DFT results

crystal & space group & case & functional & remark & computed Eg [eV] & experimental value \\
\hline
Mo2SSe2Te & No. 8 & sheet, 2-layer-thick film & HISS & - & 1.72 & - \\
Ti2Cr2C3 & C2/m & (110) surface, 11.3 Å film & HSE12s & - & 0.00 & - \\
Nb4Mo3Cr & P4/mmm & (110) surface, 9.0 Å film & HSE12 & - & 0.00 & - \\
La4SnPbGe4 & P4/m & - & DFT-HSE06 & - & 0.00 & - \\
S4SnV & No. 12 & - & rVV10 & - & 0.00 & - \\
In5NP2As2 & Cm & - & HISS & - & 0.47 & - \\
Co2Fe2Mn & No. 2 & - & PBEsol+DMFT & - & 0.00 & - \\
CoFeMn2Ni8 & No. 162 & - & HSE12s & doubtful: the cell isn't fully relaxed & 0.00 & - \\
GeS2 & Fdd2 & (100) surface, 9.2 Å film & DFT-r2SCAN & - & 1.95 & bulk GeS2 (amorphous): optical gap 3.15 eV \\
V9Mo2 & C2/m & (110) surface, 11.9 Å film & rev-vdW-DF2 & - & 0.00 & - \\
MgMnSe2 & No. 115 & - & evGW0@r2SCAN & - & 2.74 & - \\
Lu2MoO6 & I-42m & (101) surface, 7.7 Å film & DFT-r2SCAN & - & 3.58 & - \\
S6Sn2Ti & No. 162 & - & HSE06+D3 & - & 1.15 & - \\
Ge2SSe3Sn2 & No. 8 & - & DFT-HSE06 & - & 0.44 & - \\
BaTiNiAs2 & I-4m2 & (100) surface, 10.0 Å film & r2SCAN+rVV10 & - & 0.00 & - \\
Be2MgS3 & No. 9 & (010)-oriented surface, film thickness 5.5 Å & evGW0@PBEsol & - & 5.42 & - \\